Simulation summary

LDA predicts that an In-on-Bi substitution (InBi) (6-fold site) in laitakarite (Bi<sub>4</sub>Se<sub>3</sub>) (1-in-16 replacement) has a calculated energy separation between the highest filled and lowest empty states of 0.000 eV.
LDA gives a Cl-on-F substitution (ClF) in BaCuSeF [P4/nmm, No. 129] (1-in-8 replacement) (remark: doubtful: it includes the strain energy of another functional's geometry) a substitution energy E<sub>sub</sub> of 3.07 eV.
HSE06 predicts that a (101) slab of NbRu<sub>3</sub>Ge<sub>2</sub> [P4/mmm, No. 123] (film 8.6 angstroms in thickness) has a work function φ of 4.28 eV.
PBEsol gives ordered Mo<sub>0.5</sub>W<sub>0.5</sub>Ni<sub>4</sub> [P2/m, No. 10] a V/N of 11.7 Å³ per atom.
rSCAN gives a Zr-on-Hf substitution (ZrHf) (3-fold site) in Hf<sub>4</sub>Bi<sub>2</sub>SbP [P-3m1, No. 164] (Zr doping level: 25%) an average DOS within approximately ±0.4 eV of the Fermi level of 0.308 states/eV per atom.
MS2 gives a neutral H interstitial in CsLiCdO2 [C2/m] (30-atom cell) a calculated widest band gap in the vicinity of the Fermi level of 1.617 eV and a calculated energy separation between the highest filled and lowest empty states of 0.000 eV.
r²SCAN predicts that a (110) slab of Fe<sub>5</sub>O<sub>8</sub> [C2/m, No. 12] (film 14.3 angstroms in thickness) has an average DOS within approximately ±0.2 eV of the Fermi level of 0.192 states/eV per atom, a spin polarisation in the vicinity of the Fermi level of -99.93 % and a largest local spin magnetic moment μ<sub>spin</sub> of 4.046 Bohr magnetons.
r2SCAN+SOC gives a neutral Sc antisite on the Al site (ScAl) in ScZnGaAl [Pmmm, No. 47] (32-atom cell, chemical potentials of the pure elements) (remark: doubtful: it includes the strain energy of another functional's geometry) a defect formation enthalpy ΔH<sub>f</sub> of 0.53 eV.